Simulation summary

## Hf$_2$SrBaO$_6$ in R3m, No. 160
PBEsol results
remark: doubtful
hole mass (harmonic mean over directions): 1.266 m_e

## h-BN in P63/mmc, +0.8% uniaxial strain along [1-100]
non-SCC DFTB+LJ (tight binding) results
remark: doubtful
hole mass (harmonic mean over directions): 0.963 m_e